Simulation summary

Be2 Ga5 P5 Se2 [R3m]; HSE06 hybrid DFT; heat of formation: -0.60 eV/atom
In2 O5 Sn1 [Cmcm]; HSE06 hybrid DFT; heat of formation: -1.61 eV/atom